Simulation summary

1. Mg2ZrGeN4 [Cm]: MACE-MPA-0 (machine-learned potential) cell volume per atom 15.6 Å³ per atom
2. RuPd<sub>2</sub>NiGe<sub>2</sub> [P-4m2, No. 115]: GGA-PBEsol cell volume per atom 14.1 Å³ per atom